Calculated properties

| crystal | space group | method | result |
|---|---|---|---|
| 1T-SnSe2 | P-3m1 | r2SCAN+rVV10 | bulk elastic modulus 33 GPa |
| tetragonal Ba2SeO5 | I4mm | HSE06 | volume per atom 17.2 Å3/atom |